{"compound": "LaScSe2O2", "space_group": "Aea2", "method": "DFT-HSE06", "average volume per atom [Å³ per atom]": 18.7}
{"compound": "ZrZn2Ge", "space_group": "P4/mmm", "method": "PET-MAD-S 1.6 (machine-learned potential)", "elastic modulus C44 [GPa]": 58.40, "Poisson's ratio (Hill)": 0.276, "polycrystalline P-wave velocity [km s⁻¹]": 4.928, "isotropic aggregate VS [km s⁻¹]": 2.743, "Debye temperature derived from elastic moduli [K]": 358.0}